Simulation summary

Task: estimate the HSE06 ΔSCF on r²SCAN geometries result for an In atom (neighbours O at 2.05, 2.06, 2.10 and 2.11 Å; nearest metal Zn at 3.07 Å; 2.53 Å from the defect) at an O vacancy (charge +2; the missing O was bonded to 1 In, 1 Ga and 1 Zn; nearest metals Ga at 2.1 Å, In at 2.5 Å, Zn at 2.5 Å, In at 3.3 Å and Ga at 3.4 Å) in amorphous InGaZnO4 of low density (4.75 g/cm³) (remark: not checked against measurements; a learned potential made the glass; without the cell's charged background, about 0.2 eV higher per unit of positive charge).
Answer: In 3d BE shift vs. mean In BE of the defect-free film 0.93 eV

Q: What does r²SCAN ΔSCF give for an In atom (neighbours O at 2.06, 2.07, 2.11, 2.19 and 2.26 Å; nearest metal Ga at 3.04 Å) in In-Ga-O in the amorphous phase (In:Ga at. ratio 3:1) (defect-free, quenched sample 4) (remark: not checked against measurements; a learned potential made the glass)?
A: The In 3d BE shift vs. mean In BE of the defect-free film is 0.14 eV.

Task: estimate the LAK ΔSCF on r²SCAN geometries result for an In atom (with a share of the trapped electrons; neighbours O at 2.08, 2.17, 2.18 and 2.22 Å; nearest metal Zn at 2.65 Å; 1.86 Å from the defect) at an O vacancy (charge 0; the missing O was bonded to 3 In and 1 Zn; nearest metals Zn at 1.8 Å, In at 1.9 Å, In at 2.1 Å, In at 2.2 Å and In at 3.6 Å) in amorphous 2:1:1 indium-gallium-zinc oxide (remark: not checked against measurements; a learned potential made the glass; includes a lasting rearrangement of the glass).
Answer: In 3d BE shift vs. mean In BE of the defect-free film -0.49 eV

Task: estimate the r²SCAN ΔSCF result for an In atom (neighbours O at 2.08, 2.11, 2.13, 2.17, 2.21 and 2.27 Å; nearest metal Ga at 2.89 Å) in amorphous 1:1:2 indium-gallium-zinc oxide (defect-free, quenched sample 1) (remark: not checked against measurements; a learned potential made the glass).
Answer: In 3d BE shift vs. mean In BE of the defect-free film -0.61 eV

Task: estimate the HSE06 ΔSCF on r²SCAN geometries result for an In atom (with a share of the trapped electrons; neighbours O at 2.18, 2.26, 2.26, 2.34 and 2.43 Å; nearest metal In at 2.80 Å; 2.59 Å from the defect) at interstitial H (charge -1; as a hydroxyl; nearest metals In at 2.6 Å, In at 2.6 Å, Zn at 2.7 Å, In at 2.7 Å and Zn at 2.7 Å) in In-Zn-O in the amorphous phase (In:Zn at. ratio 1:1) (remark: not checked against measurements; a learned potential made the glass; the structure isn't a minimum in HSE06; it may ionize in a larger cell; metals trap two of the electrons, and in HSE06 such forms are almost never as stable as charge +1; includes a lasting rearrangement of the glass; without the cell's charged background, about 0.2 eV higher per unit of positive charge).
Answer: In 3d BE shift vs. mean In BE of the defect-free film -0.08 eV

Task: estimate the LAK ΔSCF on r²SCAN geometries result for an In atom (with a share of the trapped electrons; neighbours O at 2.14, 2.15 and 2.24 Å; nearest metal Zn at 2.52 Å; 1.83 Å from the defect) at an O vacancy holding one H (charge -1; as H on metal; the missing O was bonded to 1 In, 1 Ga and 1 Zn; nearest metals Zn at 1.8 Å, In at 1.8 Å, In at 2.8 Å, In at 2.9 Å and Ga at 3.1 Å) in amorphous In-Ga-Zn oxide (In:Ga:Zn = 4:2:3) (remark: not checked against measurements; a learned potential made the glass; metals trap two of the electrons, and in HSE06 such forms are almost never as stable as charge +1; without the cell's charged background, about 0.2 eV higher per unit of positive charge).
Answer: In 3d BE shift vs. mean In BE of the defect-free film -0.54 eV

Task: estimate the LAK ΔSCF on r²SCAN geometries result for an In atom (with a share of the trapped electrons; neighbours O at 2.15, 2.19, 2.20 and 2.20 Å; nearest metal Ga at 2.57 Å; 2.91 Å from the defect) at interstitial H (charge -1; as a hydroxyl; nearest metals Ga at 2.3 Å, In at 2.7 Å, Ga at 2.9 Å, In at 2.9 Å and Ga at 2.9 Å) in amorphous 2:2:1 indium-gallium-zinc oxide (remark: not checked against measurements; a learned potential made the glass; metals trap two of the electrons, and in HSE06 such forms are almost never as stable as charge +1; without the cell's charged background, about 0.2 eV higher per unit of positive charge).
Answer: In 3d BE shift vs. mean In BE of the defect-free film -0.36 eV

Q: What does HSE06 ΔSCF on r²SCAN geometries give for an In atom (neighbours O at 2.06, 2.12, 2.15 and 2.17 Å; H at 1.82 Å; nearest metal Zn at 2.95 Å; 1.82 Å from the defect) at interstitial H (charge -1; as H on metal; nearest metals In at 1.8 Å, Ga at 2.7 Å, Ga at 2.7 Å, Zn at 2.8 Å and Zn at 2.9 Å) in amorphous 1:3:2 indium-gallium-zinc oxide (remark: not checked against measurements; a learned potential made the glass; usually not the lowest form at this charge; without the cell's charged background, about 0.2 eV higher per unit of positive charge)?
A: The In 3d BE shift vs. mean In BE of the defect-free film is -0.60 eV.

Task: estimate the LAK ΔSCF on r²SCAN geometries result for an In atom (neighbours O at 2.05, 2.12, 2.15, 2.15 and 2.19 Å; nearest metal In at 3.03 Å) in amorphous In-Ga-Zn oxide (In:Ga:Zn = 4:1:1) (defect-free, quenched sample 4) (remark: not checked against measurements; a learned potential made the glass).
Answer: In 3d BE shift vs. mean In BE of the defect-free film 0.07 eV

Task: estimate the HSE06 ΔSCF on r²SCAN geometries result for an In atom (with a share of the trapped electrons; neighbours O at 2.20, 2.21, 2.26 and 2.32 Å; nearest metal In at 3.08 Å; 5.86 Å from the defect) at interstitial H (charge -1; as a hydroxyl; nearest metals Zn at 2.6 Å, In at 2.7 Å, In at 2.8 Å, Zn at 2.9 Å and In at 3.1 Å) in In-Zn-O in the amorphous phase (In:Zn at. ratio 2:1) (remark: not checked against measurements; a learned potential made the glass; it may ionize in a larger cell; metals trap two of the electrons, and in HSE06 such forms are almost never as stable as charge +1; without the cell's charged background, about 0.2 eV higher per unit of positive charge).
Answer: In 3d BE shift vs. mean In BE of the defect-free film -0.26 eV

Q: What does HSE06 ΔSCF on r²SCAN geometries give for an In atom (neighbours O at 2.13, 2.14, 2.17, 2.19, 2.29 and 2.37 Å; nearest metal In at 3.32 Å; 3.05 Å from the defect) at interstitial H (charge +1; as a hydroxyl; nearest metals Zn at 2.5 Å, In at 2.7 Å, Zn at 2.7 Å, In at 2.8 Å and Zn at 2.8 Å) in amorphous 3:1:1 indium-gallium-zinc oxide (remark: not checked against measurements; a learned potential made the glass; without the cell's charged background, about 0.2 eV higher per unit of positive charge)?
A: The In 3d BE shift vs. mean In BE of the defect-free film is 0.09 eV.

Q: What does HSE06 ΔSCF on r²SCAN geometries give for an In atom (with a share of the trapped electrons; neighbours O at 2.10, 2.10, 2.37 and 2.57 Å; nearest metal In at 2.84 Å; 3.3 Å from the defect) at interstitial H (charge -1; as a hydroxyl; nearest metals Ga at 2.6 Å, Ga at 2.6 Å, In at 2.8 Å, Ga at 3.1 Å and Ga at 3.1 Å) in In-Ga-O in the amorphous phase (In:Ga at. ratio 1:5) (remark: not checked against measurements; a learned potential made the glass; metals trap two of the electrons, and in HSE06 such forms are almost never as stable as charge +1; without the cell's charged background, about 0.2 eV higher per unit of positive charge)?
A: The In 3d BE shift vs. mean In BE of the defect-free film is -0.60 eV.

Task: estimate the LAK ΔSCF on r²SCAN geometries result for an In atom (with a share of the trapped electrons; neighbours O at 2.20, 2.21, 2.23 and 2.23 Å; nearest metal In at 2.99 Å; 1.8 Å from the defect) at an O vacancy (charge 0; the missing O was bonded to 4 In; nearest metals In at 1.8 Å, In at 2.2 Å, In at 2.3 Å, In at 2.5 Å and In at 3.7 Å) in amorphous 5:1:3 indium-gallium-zinc oxide (remark: not checked against measurements; a learned potential made the glass).
Answer: In 3d BE shift vs. mean In BE of the defect-free film -0.48 eV

Q: What does LAK ΔSCF on r²SCAN geometries give for an In atom (neighbours O at 2.11, 2.14, 2.15, 2.22, 2.31 and 2.44 Å; nearest metal Ga at 3.03 Å; 2.78 Å from the defect) at interstitial H (charge +1; as a hydroxyl; nearest metals In at 2.6 Å, In at 2.7 Å, In at 2.8 Å, Ga at 2.8 Å and In at 2.9 Å) in amorphous 3:1:2 indium-gallium-zinc oxide (remark: not checked against measurements; a learned potential made the glass; without the cell's charged background, about 0.2 eV higher per unit of positive charge)?
A: The In 3d BE shift vs. mean In BE of the defect-free film is 0.37 eV.

Q: What does r²SCAN ΔSCF give for the metal atom (of those within 4 Å) whose 1s level changes most at interstitial H (charge +1) in amorphous 3:2:1 indium-gallium-zinc oxide (remark: not checked against measurements; a learned potential made the glass; without the cell's charged background, about 0.2 eV higher per unit of positive charge; some sites include a lasting rearrangement of the glass)?
A: The site-averaged In 3d CLS (4 In sites, site BE minus mean In BE in the defect-free film) is 0.29 eV, the minimum In 3d core-level shift (CLS) across 4 In sites, referenced to the mean In binding energy in the defect-free film is 0.05 eV and the In 3d core-level binding energy shift relative to the In average in the defect-free film (maximum over 4 sites where the atom is In) is 0.67 eV.

Q: What does r²SCAN ΔSCF give for an In atom (neighbours O at 2.08, 2.12, 2.18 and 2.31 Å; H at 1.80 Å; nearest metal In at 3.17 Å; 1.8 Å from the defect) at an O vacancy holding one H (charge -1; as H on metal; the missing O was bonded to 4 In; nearest metals In at 2.2 Å, In at 2.4 Å, In at 2.5 Å, In at 2.6 Å and In at 2.6 Å) in amorphous In-Ga-Zn oxide (In:Ga:Zn = 10:1:1) (remark: not checked against measurements; a learned potential made the glass; it may ionize in a larger cell; metals trap two of the electrons, and in HSE06 such forms are almost never as stable as charge +1; without the cell's charged background, about 0.2 eV higher per unit of positive charge)?
A: The In 3d BE shift vs. mean In BE of the defect-free film is 0.20 eV.

Task: estimate the PBEsol ΔSCF on HSE06 geometries result for an In atom (bonded to 5 O at 2.07 to 2.46 Å; 0.4 Å into the amorphous InGa3Zn2O8 from the interface) in a stack of amorphous InGa3Zn2O8 with an amorphous Al2O3 overlayer (remark: atoms' shifts narrowly missed their lab check; one small model of the interface).
Answer: core-level shift (CLS) of In 3d from its mean binding energy at interior sites of the amorphous InGa3Zn2O8 0.11 eV, initial-state In 3d core-level shift with respect to the average line position inside the a-InGa3Zn2O8 -0.04 eV and final-state part of the In 3d CLS (vs. a-InGa3Zn2O8 interior mean) 0.15 eV

Q: What does PBEsol ΔSCF on r²SCAN geometries give for a Ga-for-In substitution next to an In vacancy in bixbyite In2O3 [Ia-3, no. 206] (charge -3, on the In site with 6 O at 2.18 Å and the In site with 6 O at 2.13 to 2.23 Å, atom: In with 6 O at 2.08 to 2.31 Å, 3.3 Å from the defect) (remark: such values missed their lab check, which had only other elements)?
A: The In 3d BE shift referenced to the same crystallographic site in the pristine host is -1.18 eV and the In 3d binding energy minus its site-averaged value in the defect-free lattice is -1.17 eV.

Task: estimate the HSE06 ΔSCF on r²SCAN geometries result for an In atom (neighbours O at 2.05, 2.05, 2.22, 2.27 and 2.27 Å; nearest metal Ga at 3.02 Å) in amorphous In-Ga oxide (In:Ga = 1:2) (defect-free, quenched sample 2) (remark: not checked against measurements; a learned potential made the glass).
Answer: In 3d BE shift vs. mean In BE of the defect-free film 0.13 eV